Q: What does r²SCAN give for SrY2S4 (space group Pnma, #62)?
A: The mean Bader charge on strontium atoms is 1.56 e, the mean Bader charge on yttrium atoms is 2.04 e and the mean Bader charge on sulfur atoms is -1.41 e.

Task: estimate the r2SCAN+rVV10 result for CsTlThCl6 (space group P-31c, #163).
Answer: Cs 5p orbital occupancy per atom 6.0, centroid of the occupied Cs 5p PDOS (E_VBM = 0) -6.19 eV, Tl 6s orbital occupancy per atom 2.0, centroid of the occupied Tl 6s PDOS (E_VBM = 0) -2.72 eV, Tl 6p orbital occupancy per atom 0.6 and Th 6d orbital occupancy per atom 2.0

Task: estimate the r²SCAN result for Rb4AgPu3O12 (space group Im-3m, #229).
Answer: electron DOS effective mass 4.0 m_e, effective conduction band density of states (300 K) 2e+20 cm^-3, E(next same-spin CB) − E(lowest CB) 0.06 eV, valence-band hole effective mass 8.0 m_e, hole density-of-states effective mass 8.0 m_e and effective density of states at the valence band edge at 300 K 5.6e+20 cm^-3

Q: What does r2SCAN+rVV10 give for Ba3SiSe5 (space group Pnma)?
A: The electron DOS effective mass is 1.6 m_e, the effective conduction band density of states (300 K) is 4.9e+19 cm^-3, the ΔE to next CB is 0.00 eV, the valence-band hole effective mass is 1.7 m_e, the hole density-of-states effective mass is 2.3 m_e and the effective density of states at the valence band edge at 300 K is 8.9e+19 cm^-3.

Q: What does r²SCAN give for NbNi4 (space group Imma, #74)?
A: The distance between nearest nickel atoms is 2.34 Å and the nearest-neighbour bond length d(Nb–Ni) is 2.53 Å.

Q: What does r²SCAN give for Ir2AgSn4 (space group R-3m)?
A: The nearest-neighbour bond length d(Ir–Sn) is 2.68 Å and the nearest-neighbour bond length d(Ir–Ag) is 2.79 Å.

Task: estimate the r²SCAN result for La2MgPd4Ga3 (space group P-4m2, #115).
Answer: nearest-neighbour bond length d(Pd–Ga) 2.53 Å, nearest-neighbour bond length d(Mg–Pd) 2.63 Å and nearest-neighbour bond length d(La–Ga) 3.32 Å

Task: estimate the r²SCAN result for Na2NpTiS4 (space group P2/m, #10).
Answer: magnetization M 0.00 μB/atom